DFT results

formula & system & theory & remark & electron Schottky barrier shift (positive if the effective work function rises) [eV] \\
\hline
interstitial N in an Mo(110)-electroded amorphous Al$_{2}$O$_{3}$ stack with an areal O excess of 6.2 nm⁻² & distance to the outermost electrode plane 1.3 Å, interface 1, sheet density 8.9×10¹³ cm⁻² & GGA-PBEsol & one site in one model; the defect moves or rebonds away from this site; only its sign was checked against measurements & 0.32 \\